DFT results

CsRb2Ir3O6 (space group Cm) by PBEsol -> lowest ω_opt(Γ) (< 0 if imaginary) 75.60 cm⁻¹
Hf₃TiCN₃ (space group Pmm2, no. 25) by optB88-vdW -> calculated band gap 0.00 eV
Rb₂NbSeBr₃F₂ (space group Fmm2, no. 42) by HSE06 -> volume 31.8 Å^3/atom
SnSTe (space group I212121), -2% uniaxial strain along [100] by SevenNet-l3i5+D3(BJ) (machine-learned potential) (remark: doubtful: it relaxed to a cell whose proportions differ from the given one's by over 8%) -> lowest ω_opt(Γ) (< 0 if imaginary) 15.17 cm⁻¹
Na₃LiCl₃Br (space group P4/mmm, no. 123) by BEEF-vdW -> formation energy from the elements -1.88 eV/atom
AgCuSn (space group Amm2, no. 38) by HISS -> density of states within about 0.2 eV of the Fermi energy 0.257 states/eV per atom, mean Fermi speed 11.84 10⁵ m/s
AlVO4 (space group F-43m) by r²SCANh -> calculated Eg (direct) 4.864 eV
Cs₂HgI (space group Cmcm, no. 63), same cell size and shape as Cs₂HgBr by PBEsol -> lowest ω_opt(Γ) (< 0 if imaginary) 11.75 cm⁻¹
Sr2Rh (space group Fm-3m) by N12 -> volume 32.2 Å^3/atom
AlGa3S2Se4 (space group Cm) by HSE06 -> calculated band gap 2.81 eV
ZnBi₂SnO₆ (space group R3, no. 146) by revPBE0 -> calculated Eg (direct) 5.243 eV
YZrAs2 (space group R-3m) by r²SCAN -> lowest ω_opt(Γ) (< 0 if imaginary) 133.8 cm⁻¹
InAlPSb (space group Pmm2, no. 25), same cell size and shape as InGaPSb by HSE06 (remark: without LO-TO splitting) -> highest Γ-point phonon frequency 387 cm⁻¹
Sr2SiGeO6 (space group Fm-3m) by r²SCAN -> lowest ω_opt(Γ) (< 0 if imaginary) 154.3 cm⁻¹, average high-frequency dielectric constant 3.909, static refractive index n(0) averaged over directions 1.977, linear birefringence (e-ray index minus o-ray index) 0.000
AgPbSb (space group F4̄3m, no. 216) by r²SCAN -> calculated band gap 0.00 eV
Ag2HfBr5Cl (space group Cm) by rVV10 -> formation energy from the elements -1.20 eV/atom